DFT results

adsorbate-free GaN(101̄0), reaction Be (adatom) + Ga (top layer) → Be (top layer) + Ga (adatom) (incorporation of an adatom), 1.32 nm² cell by r2SCAN+rVV10 => Bader charge of the Be atom (as an adatom) 1.33 e, Bader charge of the Be atom (in the top layer) 1.73 e
alpha-Al₂O₃, Be-for-Al substitution by r2SCAN (remark: this charge state isn't settled) => Bader charge on Be for defect charge state q = +3 1.76 e, Bader charge on Be for defect charge state q = -1 1.78 e